Simulation summary

Task: estimate the r²SCAN+rVV10 result for the reaction NH3(g) → NH2* + H* (dissociative adsorption; NH2 goes to the Ga atom and H to the N atom) at two bonded surface atoms (bare Ga and bare N) on clean GaN(10-10), with one Mg atom in the nearest like top site that isn't bonded to the site (1.32 nm² cell).
Answer: N–Ga distance for the bond formed in the reaction, in the product 1.96 Å and H–N distance for the bond formed in the reaction, in the product 1.02 Å